Computed values

Crystal  System  Theory  Remark  Result
monoclinic ZrO2(010) between TiN(001) electrodes with 5.5 more O per nm²  interstitial C (1.3 Å outside the electrode's outer plane; nearest its centre are C at 0.0 Å, O at 1.3 Å and O at 1.3 Å) in a stack  PBEsol on r2SCAN geometries  atoms' shifts narrowly missed their lab check; one small model of the interface  defect-induced O 1s core-level binding energy shift (initial-state approximation, single atom at 1.3 Å from the defect centre, lower-valued of 2 groups there) 1.25 eV; change in O 1s binding energy on introducing the defect (initial-state model, single atom, higher in value of 2 kinds of site 1.3 Å from the defect centre) 1.78 eV; defect-induced initial-state N 1s core-level shift for one atom 1.3 Å from the defect center 0.91 eV; defect-induced initial-state Ti 2p core-level shift for one atom 2.6 Å from the defect center -0.53 eV; defect-induced initial-state O 1s core-level shift for one atom 2.6 Å from the defect center -0.16 eV; defect-induced Ti 2p core-level binding energy shift (initial-state approximation, single atom at 2.7 Å from the defect centre, lower-valued of 2 groups there) -0.68 eV
HfO2 on SiO2 (both amorphous)  interstitial H (charge +1; 0.1 Å into the amorphous SiO2 from the interface; nearest its centre are H at 0.0 Å, O at 1.0 Å and O at 1.6 Å) in a stack  PBEsol on HSE06 geometries  atoms' shifts narrowly missed their lab check; one small model of the interface  defect-induced initial-state O 1s core-level shift for one atom 1.0 Å from the defect center 1.76 eV; defect-induced initial-state O 1s core-level shift for one atom 1.6 Å from the defect center 0.79 eV; defect-induced initial-state Si 2p core-level shift for one atom 2.2 Å from the defect center 0.90 eV; defect-induced initial-state O 1s core-level shift for one atom 2.2 Å from the defect center 0.30 eV; defect-induced initial-state Si 2p core-level shift for one atom 2.4 Å from the defect center 0.57 eV; defect-induced initial-state O 1s core-level shift for one atom 2.4 Å from the defect center 0.57 eV
HfO2/SiO2/Si(001)  O vacancy (charge 0; 2.6 Å into the amorphous SiO2 from the SiO2/HfO2 interface nearest the channel's lower face; nearest its centre are Si at 1.4 Å, Hf at 2.0 Å and O at 2.6 Å) in a stack  PBEsol on HSE06 geometries  atoms' shifts narrowly missed their lab check; one small model of the interface  defect-induced initial-state O 1s core-level shift for one atom 3.0 Å from the defect center 0.07 eV; defect-induced initial-state O 1s core-level shift for one atom 3.1 Å from the defect center -0.07 eV; defect-induced initial-state O 1s core-level shift for one atom 3.4 Å from the defect center -0.03 eV; defect-induced initial-state Hf 4f core-level shift for one atom 3.5 Å from the defect center -0.13 eV; mean defect-induced chemical shift of the silicon 2p binding energy (initial state, 2 atoms at 3.6 Å from the defect centre) -0.14 eV; defect-induced initial-state O 1s core-level shift for one atom 3.7 Å from the defect center -0.01 eV
ZrO2 on Al2O3 (both amorphous)  O vacancy (charge +2; 5.6 Å into the amorphous ZrO2 from the interface; nearest its centre are O at 1.7 Å, Zr at 2.5 Å and O at 2.6 Å) in a stack  PBEsol on HSE06 geometries  atoms' shifts narrowly missed their lab check; one small model of the interface; includes a wider rearrangement of the stack  defect-induced initial-state O 1s core-level shift for one atom 1.7 Å from the defect center -0.05 eV; defect-induced initial-state Zr 3d core-level shift for one atom 2.5 Å from the defect center 0.09 eV; defect-induced initial-state O 1s core-level shift for one atom 2.6 Å from the defect center 0.33 eV; mean defect-induced chemical shift of the zirconium 3d binding energy (initial state, 2 atoms at 2.6 Å from the defect centre) 0.19 eV; defect-induced initial-state O 1s binding-energy shift averaged over 2 atoms 2.8 Å from the defect center (lower-valued of 2 site types at that distance) 0.18 eV; change in O 1s binding energy on introducing the defect (initial-state model, single atom, higher in value of 2 kinds of site 2.8 Å from the defect centre) 0.39 eV
Al2O3 on InGa3Zn2O8 (both amorphous)  interstitial O (charge +1; spin moment 1 μB; 2.2 Å into the amorphous Al2O3 from the interface; nearest its centre are O at 0.0 Å, O at 1.3 Å and Al at 2.0 Å) in a stack  PBEsol on HSE06 geometries  atoms' shifts narrowly missed their lab check; one small model of the interface; includes a wider rearrangement of the stack  defect-induced initial-state O 1s core-level shift for one atom 1.3 Å from the defect center 3.85 eV; defect-induced initial-state Al 2p core-level shift for one atom 2.0 Å from the defect center 0.14 eV; defect-induced initial-state O 1s core-level shift for one atom 2.5 Å from the defect center -0.16 eV; defect-induced O 1s core-level binding energy shift (initial-state approximation, single atom at 2.6 Å from the defect centre, lower-valued of 2 groups there) -0.02 eV; change in O 1s binding energy on introducing the defect (initial-state model, single atom, higher in value of 2 kinds of site 2.6 Å from the defect centre) 0.42 eV; defect-induced initial-state Al 2p core-level shift for one atom 2.6 Å from the defect center 0.55 eV
SiO2/4H-SiC (polar faces, model 2)  C dangling bond (backed by three Si, a C adatom over a second-layer C) with added H (charge +2; 0.5 Å into the amorphous SiO2 from the interface at the Si face (0001) of 4H-SiC; nearest its centre are C at 0.5 Å, H at 0.5 Å and C at 2.0 Å) in a stack  PBEsol on HSE06 geometries  atoms' shifts narrowly missed their lab check; one small model of the interface; the defect has rebonded away from its first site  defect-induced initial-state O 1s core-level shift for one atom 3.4 Å from the defect center 0.55 eV; defect-induced O 1s core-level binding energy shift (initial-state approximation, single atom at 3.5 Å from the defect centre, lower-valued of 2 groups there) 0.44 eV; change in O 1s binding energy on introducing the defect (initial-state model, single atom, higher in value of 2 kinds of site 3.5 Å from the defect centre) 0.69 eV; defect-induced initial-state C 1s core-level shift for one atom 3.5 Å from the defect center 1.06 eV; defect-induced initial-state C 1s binding-energy shift averaged over 2 atoms 3.6 Å from the defect center (lower-valued of 2 site types at that distance) 0.78 eV; change in C 1s binding energy on introducing the defect (initial-state model, single atom, higher in value of 2 kinds of site 3.6 Å from the defect centre) 1.05 eV
SiO2/Si(001) system with nitrogen incorporation  Si dangling bond (backed by three Si, a model of the Pb1 centre) with added F (charge 0; at the interface; nearest its centre are F at 0.8 Å, Si at 0.8 Å and Si at 2.7 Å) in a stack  PBEsol on HSE06 geometries  atoms' shifts narrowly missed their lab check; one small model of the interface  defect-induced initial-state O 1s core-level shift for one atom 3.8 Å from the defect center 0.00 eV; defect-induced initial-state Si 2p core-level shift for one atom 3.8 Å from the defect center 0.01 eV; defect-induced initial-state O 1s core-level shift for one atom 3.9 Å from the defect center 0.03 eV; defect-induced O 1s core-level binding energy shift (initial-state approximation, single atom at 4.0 Å from the defect centre, lower-valued of 2 groups there) -0.08 eV; change in O 1s binding energy on introducing the defect (initial-state model, single atom, higher in value of 2 kinds of site 4.0 Å from the defect centre) -0.01 eV; defect-induced Si 2p core-level binding energy shift (initial-state approximation, single atom at 4.1 Å from the defect centre, lower-valued of 2 groups there) -0.06 eV
amorphous InGaZnO4 with an amorphous SiO2 overlayer (model #2)  O vacancy with added H (charge +1; 1.0 Å into the amorphous InGaZnO4 from the interface; nearest its centre are H at 0.0 Å, In at 1.9 Å and In at 2.1 Å) in a stack  PBEsol on HSE06 geometries  atoms' shifts narrowly missed their lab check; one small model of the interface; includes a wider rearrangement of the stack  defect-induced initial-state O 1s binding-energy shift for one atom 2.8 Å from the defect center (2nd highest value among 3 site types at that distance) 0.43 eV; initial-state contribution to the defect-induced O 1s binding-energy shift ΔE_B of an individual atom 2.8 Å from the defect center (algebraically largest of 3 distinct shifts at that distance) 0.55 eV; defect-induced initial-state O 1s core-level shift for one atom 3.0 Å from the defect center 0.33 eV; defect-induced initial-state O 1s core-level shift for one atom 3.1 Å from the defect center 0.29 eV; defect-induced initial-state In 3d core-level shift for one atom 3.1 Å from the defect center 0.33 eV; defect-induced initial-state O 1s core-level shift for one atom 3.2 Å from the defect center 0.51 eV
HfO2 on InGaZnO4 (both amorphous)  O vacancy (charge +2; 1.9 Å into the amorphous HfO2 from the interface; nearest its centre are O at 0.5 Å, Hf at 1.8 Å and Hf at 2.0 Å) in a stack  PBEsol on HSE06 geometries  atoms' shifts narrowly missed their lab check; one small model of the interface; includes a wider rearrangement of the stack; atoms move off their sites; the defect has rebonded away from its first site  defect-induced initial-state O 1s core-level shift for one atom 0.5 Å from the defect center 0.94 eV; defect-induced initial-state Hf 4f core-level shift for one atom 1.8 Å from the defect center 0.66 eV; defect-induced initial-state Hf 4f core-level shift for one atom 2.0 Å from the defect center 0.46 eV; defect-induced initial-state O 1s core-level shift for one atom 2.0 Å from the defect center 0.42 eV; defect-induced initial-state Hf 4f core-level shift for one atom 2.5 Å from the defect center 0.05 eV; defect-induced initial-state O 1s core-level shift for one atom 2.7 Å from the defect center 0.38 eV
HfO2 on Si(001)  O vacancy (charge 0; 5.3 Å into the amorphous HfO2 from the interface; nearest its centre are Hf at 2.0 Å, Hf at 2.0 Å and Hf at 2.1 Å) in a stack  PBEsol on HSE06 geometries  atoms' shifts narrowly missed their lab check; one small model of the interface  defect-induced O 1s core-level binding energy shift (initial-state approximation, single atom at 3.1 Å from the defect centre, lower-valued of 2 groups there) -0.02 eV; change in O 1s binding energy on introducing the defect (initial-state model, single atom, higher in value of 2 kinds of site 3.1 Å from the defect centre) 0.04 eV; mean defect-induced chemical shift of the oxygen 1s binding energy (initial state, 2 atoms at 3.2 Å from the defect centre) 0.03 eV; defect-induced initial-state O 1s core-level shift for one atom 3.4 Å from the defect center 0.02 eV; defect-induced initial-state Hf 4f core-level shift for one atom 3.5 Å from the defect center 0.06 eV; defect-induced initial-state O 1s core-level shift for one atom 3.5 Å from the defect center 0.06 eV
amorphous Al2O3 layer on beta-Ga2O3(-201)  O vacancy with added 2 H (charge +2; 2.4 Å into the β-Ga2O3 from the interface; nearest its centre are Ga at 1.4 Å, H at 1.5 Å and O at 1.7 Å) in a stack  PBEsol on HSE06 geometries  atoms' shifts narrowly missed their lab check; one small model of the interface; the glass has partly ordered  defect-induced initial-state O 1s core-level shift for one atom 2.8 Å from the defect center 0.81 eV; defect-induced initial-state O 1s core-level shift for one atom 3.3 Å from the defect center 0.62 eV; defect-induced initial-state O 1s core-level shift for one atom 3.4 Å from the defect center 0.60 eV; defect-induced initial-state O 1s core-level shift for one atom 3.6 Å from the defect center 0.54 eV; defect-induced initial-state O 1s core-level shift for one atom 3.7 Å from the defect center 2.14 eV; mean defect-induced chemical shift of the oxygen 1s binding energy (initial state, 3 atoms at 4.0 Å from the defect centre) 0.56 eV
Al2O3 on Al0.25Ga0.75N(0001)  interstitial H (charge -1; 0.3 Å into the amorphous Al2O3 from the interface at the Ga face (0001) of Al0.25Ga0.75N; nearest its centre are H at 0.0 Å, Ga at 1.7 Å and Al at 1.7 Å) in a stack  PBEsol on HSE06 geometries  atoms' shifts narrowly missed their lab check; one small model of the interface; the glass has partly ordered  defect-induced O 1s core-level binding energy shift (initial-state approximation, single atom at 3.5 Å from the defect centre, lower-valued of 2 groups there) -0.66 eV; change in O 1s binding energy on introducing the defect (initial-state model, single atom, higher in value of 2 kinds of site 3.5 Å from the defect centre) -0.55 eV; defect-induced initial-state Ga 2p core-level shift for one atom 3.6 Å from the defect center -0.40 eV
orthorhombic Hf0.5Zr0.5O2(100)/amorphous SiO2 stack  O vacancy with added 2 H (charge 0; 0.9 Å into the orthorhombic Hf0.5Zr0.5O2 from the interface; nearest its centre are H at 0.8 Å, H at 0.9 Å and Zr at 1.7 Å) in a stack  PBEsol on HSE06 geometries  atoms' shifts narrowly missed their lab check; one small model of the interface; the alloy is an ordered stand-in  defect-induced initial-state O 1s core-level shift for one atom 2.9 Å from the defect center 0.03 eV; defect-induced O 1s core-level binding energy shift (initial-state approximation, single atom at 3.0 Å from the defect centre, lower-valued of 2 groups there) 0.10 eV; change in O 1s binding energy on introducing the defect (initial-state model, single atom, higher in value of 2 kinds of site 3.0 Å from the defect centre) 0.16 eV; defect-induced initial-state O 1s binding-energy shift averaged over 2 atoms 3.1 Å from the defect center (lower-valued of 2 site types at that distance) -0.22 eV; change in O 1s binding energy on introducing the defect (initial-state model, single atom, higher in value of 2 kinds of site 3.1 Å from the defect centre) -0.08 eV; mean defect-induced chemical shift of the silicon 2p binding energy (initial state, 2 atoms at 3.1 Å from the defect centre) 0.01 eV
amorphous Al2O3 on amorphous InGaZnO4  N on O's site with added H (charge +6; 3.7 Å into the amorphous InGaZnO4 from the interface; nearest its centre are O at 0.8 Å, H at 1.1 Å and N at 1.1 Å) in a stack  PBEsol on HSE06 geometries  atoms' shifts narrowly missed their lab check; one small model of the interface; includes a wider rearrangement of the stack; an unsure alignment; atoms move off their sites  defect-induced initial-state O 1s core-level shift for one atom 0.8 Å from the defect center 3.23 eV; defect-induced initial-state O 1s core-level shift for one atom 1.5 Å from the defect center 3.48 eV; defect-induced initial-state O 1s core-level shift for one atom 2.1 Å from the defect center 2.25 eV; defect-induced initial-state Ga 2p core-level shift for one atom 2.9 Å from the defect center 1.14 eV; defect-induced initial-state O 1s core-level shift for one atom 3.0 Å from the defect center 2.22 eV; defect-induced initial-state O 1s core-level shift for one atom 3.1 Å from the defect center 1.03 eV
HfO2 on In3GaZn2O8 (both amorphous)  O vacancy with added 2 H (charge +4; at the interface; nearest its centre are O at 1.6 Å, In at 1.7 Å and O at 2.3 Å) in a stack  PBEsol on HSE06 geometries  atoms' shifts narrowly missed their lab check; one small model of the interface; includes a wider rearrangement of the stack; the passivant doesn't stay bonded at the defect  defect-induced initial-state O 1s core-level shift for one atom 2.9 Å from the defect center 0.85 eV; defect-induced initial-state Zn 2p core-level shift for one atom 2.9 Å from the defect center 0.71 eV; defect-induced initial-state Hf 4f core-level shift for one atom 3.0 Å from the defect center 0.28 eV; defect-induced initial-state O 1s core-level shift for one atom 3.3 Å from the defect center 0.67 eV; defect-induced initial-state In 3d core-level shift for one atom 3.5 Å from the defect center 0.65 eV; defect-induced initial-state O 1s core-level shift for one atom 3.6 Å from the defect center 1.40 eV
Hf0.5Zr0.5O2/SiO2/Si(001)  O vacancy (charge 0; 2.3 Å into the amorphous SiO2 from the SiO2/Hf0.5Zr0.5O2 interface nearest the channel's lower face; nearest its centre are Si at 1.3 Å, Si at 1.6 Å and O at 2.3 Å) in a stack  PBEsol on HSE06 geometries  atoms' shifts narrowly missed their lab check; one small model of the interface; includes a wider rearrangement of the stack  defect-induced initial-state O 1s core-level shift for one atom 2.8 Å from the defect center -0.66 eV; defect-induced initial-state O 1s core-level shift for one atom 2.9 Å from the defect center -0.20 eV; defect-induced initial-state O 1s core-level shift for one atom 3.1 Å from the defect center -0.12 eV; defect-induced initial-state O 1s core-level shift for one atom 3.4 Å from the defect center -0.02 eV; defect-induced initial-state Si 2p core-level shift for one atom 3.6 Å from the defect center 0.00 eV; mean defect-induced chemical shift of the oxygen 1s binding energy (initial state, 2 atoms at 3.7 Å from the defect centre) 0.04 eV
amorphous HfO2 on monolayer WSe2  O vacancy (charge +2; 6.4 Å into the amorphous HfO2 from the interface; nearest its centre are O at 0.2 Å, Hf at 2.0 Å and Hf at 2.2 Å) in a stack  PBEsol on HSE06+D3(BJ) geometries  atoms' shifts narrowly missed their lab check; one small model of the interface; includes a wider rearrangement of the stack; an unsure alignment; atoms move off their sites; the defect has rebonded away from its first site  change in O 1s binding energy on introducing the defect (initial-state model, single atom, higher in value of 2 kinds of site 2.7 Å from the defect centre) 0.14 eV; defect-induced initial-state O 1s core-level shift for one atom 2.8 Å from the defect center 0.16 eV; defect-induced initial-state O 1s core-level shift for one atom 3.0 Å from the defect center 0.30 eV; defect-induced O 1s core-level binding energy shift (initial-state approximation, single atom at 3.1 Å from the defect centre, lower-valued of 2 groups there) 0.10 eV; change in O 1s binding energy on introducing the defect (initial-state model, single atom, higher in value of 2 kinds of site 3.1 Å from the defect centre) 0.71 eV; defect-induced initial-state Hf 4f core-level shift for one atom 3.1 Å from the defect center 0.11 eV
TiN(001)–amorphous SiO2–TiN(001) junction with O added at an areal density of 1.7 nm⁻²  F on O's site (2.0 Å into the amorphous SiO2 from the electrode's outer plane; nearest its centre are F at 0.0 Å, Si at 1.6 Å and Ti at 2.2 Å) in a stack  PBEsol on r2SCAN geometries  atoms' shifts narrowly missed their lab check; one small model of the interface  change in O 1s binding energy on introducing the defect (initial-state model, single atom, higher in value of 2 kinds of site 2.7 Å from the defect centre) 0.26 eV; defect-induced initial-state N 1s core-level shift for one atom 2.9 Å from the defect center 0.10 eV; defect-induced initial-state O 1s core-level shift for one atom 2.9 Å from the defect center -0.31 eV; defect-induced initial-state O 1s core-level shift for one atom 3.1 Å from the defect center -0.04 eV; defect-induced initial-state Si 2p core-level shift for one atom 3.2 Å from the defect center 0.18 eV; defect-induced initial-state N 1s core-level shift for one atom 3.2 Å from the defect center 0.07 eV
Si4O5N2-covered Si(001)  interstitial H (charge +1; 0.1 Å into the Si from the interface; nearest its centre are H at 0.0 Å, Si at 1.5 Å and O at 2.3 Å) in a stack  PBEsol on HSE06 geometries  atoms' shifts narrowly missed their lab check; one small model of the interface; includes a wider rearrangement of the stack; atoms move off their sites  defect-induced initial-state O 1s core-level shift for one atom 3.3 Å from the defect center 0.37 eV; defect-induced initial-state O 1s core-level shift for one atom 3.4 Å from the defect center 0.20 eV; defect-induced initial-state N 1s core-level shift for one atom 3.7 Å from the defect center 0.24 eV; defect-induced initial-state Si 2p core-level shift for one atom 3.8 Å from the defect center 0.38 eV
TiN(111)/m-HfO2(001)/TiN(111) stack  interstitial N (1.4 Å outside the electrode's outer plane; nearest its centre are N at 0.0 Å, Ti at 2.1 Å and Hf at 2.1 Å) in a stack  PBEsol on r2SCAN geometries  atoms' shifts narrowly missed their lab check; one small model of the interface  defect-induced O 1s core-level binding energy shift (initial-state approximation, single atom at 2.8 Å from the defect centre, lower-valued of 2 groups there) -0.17 eV; change in O 1s binding energy on introducing the defect (initial-state model, single atom, higher in value of 2 kinds of site 2.8 Å from the defect centre) 0.04 eV; defect-induced initial-state O 1s core-level shift for one atom 2.9 Å from the defect center -0.05 eV; defect-induced initial-state N 1s core-level shift for one atom 3.0 Å from the defect center 0.02 eV; defect-induced initial-state O 1s core-level shift for one atom 3.0 Å from the defect center -0.10 eV; defect-induced initial-state Hf 4f core-level shift for one atom 3.1 Å from the defect center 0.16 eV
amorphous Al2O3 on amorphous InGaZn4O7  N on O's site with added H (charge +3; spin moment 1 μB; 5.8 Å into the amorphous InGaZn4O7 from the interface; nearest its centre are H at 1.7 Å, N at 1.7 Å and In at 1.7 Å) in a stack  PBEsol on HSE06 geometries  atoms' shifts narrowly missed their lab check; one small model of the interface; includes a wider rearrangement of the stack; atoms move off their sites  defect-induced initial-state O 1s core-level shift for one atom 3.8 Å from the defect center 0.49 eV; defect-induced initial-state Zn 2p core-level shift for one atom 4.0 Å from the defect center 0.24 eV; defect-induced initial-state O 1s core-level shift for one atom 4.0 Å from the defect center 0.67 eV; defect-induced initial-state In 3d core-level shift for one atom 4.2 Å from the defect center 0.46 eV; defect-induced initial-state Zn 2p core-level shift for one atom 4.3 Å from the defect center 0.94 eV